Calculated properties

We ran PET-OMAD-S+D3(BJ) (machine-learned potential) on a sheet of ZrSnS2Se2 (space group Pm) (1 layer) and found that its E_f is -0.79 eV/atom.

When ordered K2Se0.75S0.25 (space group Pm-3m, cubic) is calculated with PBE, the E_f is -1.09 eV/atom.

We ran r2SCAN on ordered W0.5Mo0.5S1.5Se0.5 (space group Cm, monoclinic) (remark: doubtful: it includes the strain energy of another functional's geometry) and found that its E_f is -0.89 eV/atom.

When BiFe4Ta4Sb3 (space group P-43m, cubic) is calculated with rSCAN, the E_f is -0.09 eV/atom.